{"formula": "InSe₃", "sg": "P1", "xc": "r2SCAN+rVV10", "elastic tensor component C45 [GPa]": 0.0, "elastic tensor component C46 [GPa]": -0.2, "elastic tensor component C56 [GPa]": 0.9}
{"formula": "Cu₄AgBi", "sg": "F4̄3m", "xc": "DFT-r2SCAN", "bare Drude plasma energy [eV]": 4.69, "position of the lowest plasmon resonance [eV]": 12.12, "quasi-static Q_LSPR (−ε1/ε2) at 633 nm": 0.65, "absorptance averaged over the solar spectrum in the opaque limit [%]": 30, "VLT (10 nm film) [%]": 25, "avg. Im ε_inter for λ from 800 to 2500 nm": 65}
{"formula": "MoIr₂Al₈", "sg": "Immm", "xc": "DFT-r2SCAN", "⟨μ_spin(Mo)⟩ including induced moments [Bohr magnetons]": 0.57}
{"formula": "Sc₁₂MgCo₆", "sg": "Im3̄", "xc": "DFT-r2SCAN", "average volume per atom [Å³ per atom]": 19.4}